Simulation summary

formula & space group & theory & heat of formation [eV atom⁻¹] \\
\hline
Co3Ir & C2/m & DFT (r2SCAN) & 0.03 \\
Ru$_{2}$Mo$_{2}$Ti$_{3}$ & No. 166 & DFT (r2SCAN) & -0.51 \\
Co$_{4}$Mn$_{2}$BaAs$_{4}$ & No. 139 & DFT (r2SCAN) & -0.45 \\
Ta$_{2}$Ti$_{5}$Si$_{2}$N$_{10}$ & No. 164 & DFT (r2SCAN) & -1.58 \\
TiHgO$_{3}$ & No. 12 & DFT (r2SCAN) & -2.14 \\
AlTiRu$_{2}$ & No. 123 & DFT (r2SCAN) & -0.82 \\
Cu3Ge4O10(OH)2 & P-1 & r2SCAN+U+rVV10 & -1.44 \\
CdAgHf$_{4}$Mg$_{2}$Na$_{2}$B$_{10}$ & No. 156 & DFT (r2SCAN) & -0.65 \\
RhBiO & No. 129 & r2SCAN+rVV10 & -0.28 \\
Ga$_{2}$BAs$_{3}$ & No. 9 & DFT (r2SCAN) & -0.24 \\
Ir$_{2}$Nd$_{2}$BaH$_{12}$Te & No. 164 & DFT (r2SCAN) & -0.74 \\
Ca2Au2O7 & Fd-3m & DFT (r2SCAN) & -1.22 \\